Computed values

cubic LuNi4Ga [F-43m]; HSE12s (remark: without LO-TO splitting); maximum zone-center phonon frequency (no LO-TO splitting): 347 cm⁻¹